trigonal W2MoN3 [P3m1], biaxial ε_∥ = -1%, (0001) plane | AM05 | density of states within about 0.4 eV of the Fermi energy: 0.645 states/eV per atom | avg. in-plane stress (+ = tension): -4.745 GPa
tetragonal K2HCl [P4/mbm] | DFT-PBE | volume: 25.9 Å³/atom
HfTiO4 [P-4m2] | DFT-PBE | volume: 10.7 Å³/atom
trigonal Sc5AlN6 [P31m] | DFT-r2SCAN | hole effective mass (harmonic mean over directions): 0.392 m₀
tetragonal BaY2MnO5 [I4/mcm] | PBE+U | volume: 14.3 Å³/atom
tetragonal ThSbTe [P4/nmm], biaxial ε_∥ = +2%, (100) plane | DFT (LDA) | volume: 28.8 Å³/atom
hexagonal InSn [P63/mmc] | DFT-r2SCAN (remark: doubtful: it includes the strain energy of another functional's geometry) | E − E(C222): 44.77 meV/atom
Zn2ZrTiO6 [R3] | MACE-MPA-0 (machine-learned potential) | volume: 11.4 Å³/atom
Ga3AlAs4 [Amm2] | DFT-PBE | cell length a: 4.077 Å | lattice constant b: 8.147 Å | unit cell dimension c: 11.50 Å | ρ: 4.658 g/cc | mean NN distance: 2.490 Å | shortest Al–neighbor distance in the first coordination shell: 2.484 Å
trigonal TiSiC2 [P3m1], -1.6% [1-100] uniaxial strain | DFT-r2SCAN | computed bandgap energy: 1.09 eV
cubic ScPb2SbO6 [Fm-3m] | DFT-r2SCAN | hole effective mass (harmonic mean over directions): 0.609 m₀
cubic PbTiO3 | r2SCANh | computed bandgap energy: 2.62 eV
cubic NaSr2NbS6 [Fm-3m] | DFT-PBEsol | ρ: 3.428 g/cc | mean NN distance: 2.612 Å | cell length a: 9.785 Å | avg. NN distance at the Nb site (6 neighbors): 2.385 Å
rhombohedral ordered Na0.5Li0.5NbO3 [R3], under 6 GPa | RPBE | hole effective mass (harmonic mean over directions): 2.453 m₀
monoclinic TiNb2N3 [C2/m] | DFT-PBE | density of states within about 0.4 eV of the Fermi energy: 0.435 states/eV per atom
HfZrNbN3 [Imm2], +2% uniaxial strain along [100] | PET-MAD-S 1.6 (machine-learned potential) | volume: 11.6 Å³/atom